the study of a defect (r2SCAN+rVV10, against HSE06's band edges) gives the nickel interstitial in Bi4As2Se3 (P-3m1) a ΔEf of the defect at midgap under optimal growth conditions for its formation of 1.18 eV and an interstitial formation energy at mid-gap (elemental reference) of 0.46 eV.

the study of a defect (r2SCAN+rVV10, against HSE06's band edges) gives the oxygen interstitial in silver dicyanamide (P3_121) a ΔEf of the defect at midgap under optimal growth conditions for its formation of 2.19 eV and an interstitial formation energy at mid-gap (elemental reference) of 0.12 eV.

the study of a defect (r2SCAN, against HSE06's band edges) gives iron on the aluminum site in Ga7AlP8 (F-43m) a ΔEf of the defect at midgap under optimal growth conditions for its formation of 1.36 eV and a ΔHf of the defect at EF = E_VBM + Eg/2 on its energetically preferred site, in its most favorable growth limit of 1.36 eV.

the study of a defect (r2SCAN+rVV10, against HSE06's band edges) gives the fluorine interstitial in SbAs3Te6 (P2_1/m) a ΔEf of the defect at midgap under optimal growth conditions for its formation of 0.76 eV and an interstitial formation energy at mid-gap (elemental reference) of -2.48 eV.

the study of a defect (r2SCAN, against HSE06's band edges, with one trapped carrier's self-interaction removed) predicts that the zinc interstitial in Sr3W2O9 (C2/c) has a ΔEf of the defect at midgap under optimal growth conditions for its formation of 0.29 eV and an interstitial formation energy at mid-gap (elemental reference) of 0.29 eV.

the study of a defect (r2SCAN+rVV10, against HSE06's band edges) gives the sulfur interstitial in Cd2Sn2Sb3As (C2) a ΔEf of the defect at midgap under optimal growth conditions for its formation of 2.03 eV and an interstitial formation energy at mid-gap (elemental reference) of 0.65 eV.

the study of a defect (r2SCAN, against HSE06's band edges) predicts that phosphorus on the tellurium site in Si19Te8 (R3c) has a ΔEf of the defect at midgap under optimal growth conditions for its formation of -0.01 eV.

the study of a defect (r2SCAN, against HSE06's band edges) gives an oxygen monovacancy in double perovskite La2MgGeO6 a ΔEf of the defect at midgap under optimal growth conditions for its formation of 1.57 eV.

the study of a defect (r2SCAN, against HSE06's band edges) gives cobalt on the aluminum site in GaAl3N4 (Pm) a ΔEf of the defect at midgap under optimal growth conditions for its formation of 2.52 eV.

the study of a defect (r2SCAN, against HSE06's band edges) predicts that the lithium interstitial in lead zirconate (Pbam) has a ΔEf of the defect at midgap under optimal growth conditions for its formation of 0.59 eV and an interstitial formation energy at mid-gap (elemental reference) of -1.42 eV.

the study of a defect (r2SCAN+rVV10, against HSE06's band edges, with one trapped carrier's self-interaction removed) predicts that boron on the silicon site in dehydroxylated pyrophyllite (Al2Si4O11) has a ΔEf of the defect at midgap under optimal growth conditions for its formation of 0.12 eV.

the study of a defect (r2SCAN, against HSE06's band edges) gives the nitrogen interstitial in wurtzite cadmium selenide a ΔEf of the defect at midgap under optimal growth conditions for its formation of 4.49 eV and an interstitial formation energy at mid-gap (elemental reference) of 3.46 eV.

the study of a defect (r2SCAN+rVV10, against HSE06's band edges) predicts that the phosphorus interstitial in Sn5Se4 (P2_1/c) has a ΔEf of the defect at midgap under optimal growth conditions for its formation of 1.07 eV and an interstitial formation energy at mid-gap (elemental reference) of 0.95 eV.

the study of a defect (r2SCAN, against HSE06's band edges) predicts that the hydrogen interstitial in SrMg2Bi2 (P-3m1) has a ΔEf of the defect at midgap under optimal growth conditions for its formation of 1.43 eV.

the study of a defect (r2SCAN, against HSE06's band edges) predicts that vanadium on the silicon site in Cu2ZnSiTe3S (Cm) has a ΔEf of the defect at midgap under optimal growth conditions for its formation of 0.89 eV and a ΔHf of the defect at EF = E_VBM + Eg/2 on its energetically preferred site, in its most favorable growth limit of 0.89 eV.

the study of a defect (r2SCAN+rVV10, against HSE06's band edges) gives the aluminum interstitial in scandium(III) telluride (Fddd) a ΔEf of the defect at midgap under optimal growth conditions for its formation of 0.93 eV and an interstitial formation energy at mid-gap (elemental reference) of 0.93 eV.

the study of a defect (r2SCAN, against HSE06's band edges, with one trapped carrier's self-interaction removed) predicts that a lithium monovacancy in CsLiCl2 (P4/nmm) has a ΔEf of the defect at midgap under optimal growth conditions for its formation of -0.42 eV.

the study of a defect (r2SCAN, against HSE06's band edges) gives interstitial H in Ba3Sn2P4 (P21/c) a ΔEf of the defect at midgap under optimal growth conditions for its formation of 0.70 eV.

the study of a defect (r2SCAN, against HSE06's band edges) gives the lithium interstitial in YSc2N3 (P-3m1) a ΔEf of the defect at midgap under optimal growth conditions for its formation of 1.20 eV and an interstitial formation energy at mid-gap (elemental reference) of 1.20 eV.

the study of a defect (r2SCAN, against HSE06's band edges) predicts that nickel on the copper site in Cu10Hg3Zn2Sn5S20 (C2) has a ΔEf of the defect at midgap under optimal growth conditions for its formation of 0.80 eV.

the study of a defect (r2SCAN, against HSE06's band edges) gives the cobalt interstitial in β-zinc diphosphide (P2_1/c) a ΔEf of the defect at midgap under optimal growth conditions for its formation of 2.50 eV and an interstitial formation energy at mid-gap (elemental reference) of 1.65 eV.

the study of a defect (r2SCAN+rVV10, against HSE06's band edges) gives interstitial Na in beta-GaS (P63/mmc) a ΔEf of the defect at midgap under optimal growth conditions for its formation of 0.52 eV and an interstitial formation energy at mid-gap (elemental reference) of -1.01 eV.

the study of a defect (r2SCAN, against HSE06's band edges) gives cobalt on the aluminum site in CuCdAlS3 (Cm) a ΔEf of the defect at midgap under optimal growth conditions for its formation of -0.11 eV.

the study of a defect (r2SCAN+rVV10, against HSE06's band edges) gives bismuth on the tellurium site in As2Te2Se (R-3m) a ΔEf of the defect at midgap under optimal growth conditions for its formation of 0.78 eV.

the study of a defect (r2SCAN, against HSE06's band edges) gives the hydrogen interstitial in AgCu2SbSe4 (I-42m) a ΔEf of the defect at midgap under optimal growth conditions for its formation of 1.22 eV.

the study of a defect (r2SCAN, against HSE06's band edges) predicts that interstitial Ni in ε-Bi2O3 (Pccn) has a ΔEf of the defect at midgap under optimal growth conditions for its formation of 0.50 eV and an interstitial formation energy at mid-gap (elemental reference) of 0.30 eV.

the study of a defect (r2SCAN, against HSE06's band edges) gives the neon interstitial in Ga7AlO12 (P-1) a ΔEf of the defect at midgap under optimal growth conditions for its formation of 3.11 eV and an interstitial formation energy at mid-gap (elemental reference) of 3.11 eV.

the study of a defect (r2SCAN, against HSE06's band edges) predicts that the fluorine interstitial in MgBeSn2P4 (I-4) has a ΔEf of the defect at midgap under optimal growth conditions for its formation of 2.30 eV and an interstitial formation energy at mid-gap (elemental reference) of -2.79 eV.

the study of a defect (r2SCAN+rVV10, against HSE06's band edges) gives carbon on the nitrogen site in Ca3GaN3 (P6_3/m) a ΔEf of the defect at midgap under optimal growth conditions for its formation of 2.38 eV.

the study of a defect (r2SCAN, against HSE06's band edges) predicts that cobalt on the titanium site in layered perovskite Ca3Ti2O7 has a ΔEf of the defect at midgap under optimal growth conditions for its formation of 0.27 eV.

the study of a defect (r2SCAN, against HSE06's band edges) gives the lithium interstitial in BaSr3Ti4O12 (I4mm) a ΔEf of the defect at midgap under optimal growth conditions for its formation of -0.44 eV and an interstitial formation energy at mid-gap (elemental reference) of -0.87 eV.

the study of a defect (r2SCAN, against HSE06's band edges) predicts that aluminum on the titanium site in Ti2ON2 (P1) has a ΔEf of the defect at midgap under optimal growth conditions for its formation of 1.63 eV.